DFT results

MgGa2SiAs4 [I-42m] by AMSET without the carriers' screening of phonons (r2SCAN's bands fitted to HSE06's, with spin-orbit coupling) → relative contribution of polar optical phonons to hole scattering in the pure crystal at 600 K 90 %, AMSET p-type PF_best/PF_worst at 600 K and the optimal doping for the best axis 1.1, AMSET best-axis power factor S²σ at optimal hole doping at 600 K 31.6 μW/(cm K²), σ (p = 10¹⁹ cm⁻³, 600 K, AMSET) 73 S/cm, hole mobility at p = 10¹⁹ cm⁻³ and 600 K (AMSET) 45 cm2/V·s
CdGeN2 [Pna21] by r2SCAN → cell volume per atom 13 Å3/atom
InBP2 [I-42d] by HSE06 → calculated direct gap Eg^dir 1.44 eV
PtSnO4 [Cmmm] by HSE06 → calculated direct gap Eg^dir 1.44 eV
In2Pb [P-3m1] by PBEsol → bulk modulus B0 45 GPa
ScHf3Be4Ge4 [P-3m1], (01-14) surface by PBEsol → surface energy γ 1.8 J/m^2
ZnAs2 [I4122], temperature: 300 by Boltzmann equation in PET-MAD, on a structure that the potential relaxed and DFT didn't → coherence (tunnelling) conductivity normalised to total κL at 300 K (BTE, MLIP force constants) 2.84 %, fraction of the scattering of heat-carrying phonons arising from four-phonon (4ph) processes at 300 K in a Boltzmann transport calculation with a machine learning interatomic potential (MLIP) 8.2 %, phonon MFP at 50% of cumulative κL at 300 K from the Boltzmann transport equation with an MLIP 53.4 nm, aa component of the lattice thermal conductivity tensor at 300 K (phonon Boltzmann equation, ML interatomic potential) 3.33 W/m-K, κ_lat along the b axis at 300 K from the phonon Boltzmann equation with a machine-learned potential 3.33 W/m-K, MLIP-based BTE lattice thermal conductivity along c at 300 K 5.58 W/m-K
MgZnTi2O6 [R3] by r2SCAN with the gap of HSE06, with independent particles → maximum principal long-wavelength index of refraction 2.17, single-oscillator energy E0 8.2 eV